First-principles data

| formula | space group | system | theory | remark | result | lab value |
|---|---|---|---|---|---|---|
| GaSc2Te | R-3m | - | r2SCAN+rVV10 | - | ΔEf -0.9 eV atom⁻¹ | - |
| ordered Mg0.75Hg0.25Te | P-43m | antimony at the tellurium position (Sb(Te)) | the study of a defect (r2SCAN+rVV10, against HSE06's band edges, with one trapped carrier's self-interaction removed) | - | E_form (mid-gap Fermi level, growth conditions favoring the defect) 1.62 eV | - |
| La6O12Ta | P-1 | - | PBE0 | - | V/N 16 Å³ per atom | - |
| B2Ga2O7Sr | Cmcm | neutral missing oxygen atom (V(O)), oxygen-rich environment | HSE06 | - | ΔEf 4.5 eV | - |
| GeIr2O6 | C2/m | - | HSE06 | - | calculated Eg^dir 1.70 eV | - |
| As4CdGeIn2 | I-4 | - | r2SCAN+rVV10 | - | γ (most stable face and termination) 0.72 J m-2 | - |
| stannite Cu2CdSiTe4 | I-42m | - | r²SCAN | - | clamped-ion permittivity ε∞ computed with the r2SCAN functional 10.82 | - |
| Cu2HgSnS4 | I-42m | interstitial Mg | the study of a defect (r2SCAN, against HSE06's band edges) | - | E_form (mid-gap Fermi level, growth conditions favoring the defect) 2.34 eV; interstitial formation energy at mid-gap (elemental reference) -0.75 eV | - |
| NOTi4 | I4_1md | - | r²SCAN | - | net magnetic moment μ 0.0 μ_B/atom | - |
| MgAl(HPO4)(PO4)·2H2O | P2_1 | - | r2SCAN+rVV10 | - | crystal density 2.52 g/cm³; formation energy ΔEcp relative to the most competing phases 14 meV/atom; E_coh 4.94 eV atom⁻¹ | - |
| Cu2SnTe4Tl2 | Fmm2 | - | HSE06 | - | calculated Eg^dir 0.99 eV; calculated fundamental gap including spin–orbit effects 0.67 eV; crystal density 7.31 g/cm³; formation energy ΔEcp relative to the most competing phases 9 meV/atom | - |
| Ir2La4Te | R-3m | - | r2SCAN+D4 | - | bulk elastic modulus 42 GPa | - |
| (010) Ca15Ge16O48Pb surface | Cm | - | r²SCAN | - | surface energy per unit area 1.2 J m-2 | - |
| (110) θ-Al2Cu surface | - | - | r²SCAN | on the second side of (110), nearest to Al | ΔE‡_diss from N2(g) (r²SCAN) 0.98 eV; final-state energy for N2 dissociation onto adjacent sites (r2SCAN) -2.31 eV | - |
| Ag4SnTe5 | I-4 | - | r2SCAN+rVV10 | - | ΔEf 0.0 eV atom⁻¹ | - |
| (010) CuGa5Rh6 surface | Cmmm | - | r²SCAN | - | work function φ 4.8 eV | - |
| O3Sn2 | R-3 | - | vdW-DF-cx | - | V/N 17 Å³ per atom | - |
| Li2Mg3 | R-3m | - | r²SCAN | - | crystal density 1.36 g/cm³; E_coh 1.70 eV atom⁻¹; DOS(EF) 0.346 per eV per atom | - |
| MoS2 | P6_3/mmc | silicon at the sulfur position (Si(S)) | the study of a defect (r2SCAN+rVV10, against HSE06's band edges) | - | E_form (mid-gap Fermi level, growth conditions favoring the defect) 2.48 eV | - |
| BiSb2Te3 | P-3m1 | - | LDA | - | shear elastic modulus 28 GPa; modulus of elasticity 71 GPa | - |
| (010) Al5Fe6Ga surface | Cmmm | - | r²SCAN | - | Ead (intact N2, r2SCAN) -0.34 eV | - |
| Fe5Ge | P-3m1 | interstitial O | r²SCAN | with a doubt in its output | binding energy for single-O insertion 0.77 eV | - |
| CaIn2Se4 | R-3m | - | an optimally tuned hybrid with spin-orbit coupling | - | calculated band gap 1.3 eV | - |
| Bi6TeO12 | R-3 | - | HSE06 | - | calculated band gap 3.6 eV | - |
| As2Cu2Th | Pnma | - | r²SCAN | - | V/N 19 Å³ per atom | - |
| Tl2MnCl4 | P21/m | (10-1) surface | r2SCAN+rVV10 | - | surface energy per unit area 0.2 J m-2 | - |
| AsCoHfZr | P2_1/m | - | r²SCAN | - | calculated band gap 0.0 eV | - |
| BaMg2Sb2 | P-3m1 | - | r2SCAN+rVV10 | - | crystal density 4.44 g/cm³; formation energy ΔEcp relative to the most competing phases -112 meV/atom; E_coh 3.25 eV atom⁻¹ | density = 4.47 g/cm³ (Al2CaSi2 type, X-ray density) |
| KPb15Se16 | Im-3m | - | r2SCAN+rVV10 | - | crystal density 7.92 g/cm³; formation energy ΔEcp relative to the most competing phases 9 meV/atom; E_coh 3.52 eV atom⁻¹; DOS(EF) 0.31 per eV per atom | - |
| Ag2HgSe2SnTe2 | C2 | - | HSE06+D3 | - | calculated band gap 0.5 eV | - |
| (102) AgCdCuSiTe4 surface | I-4 | - | r2SCAN+rVV10 | - | surface energy per unit area 0.5 J m-2 | - |
| CdTe3Zn2 | Cc | - | r2SCAN+rVV10, without spin-orbit coupling, averaged at 300 K, over all directions | - | average hole effective mass 0.54 mₑ | - |